Calculated properties

HISS run on In3Se4 in R-3m, sheet, 1 layer (remark: doubtful) finished: WF = 5.17 eV
r2SCAN run on BaZn2Al4Ga in Immm finished: average distance from Ga to its 2 nearest neighbors = 2.484 Å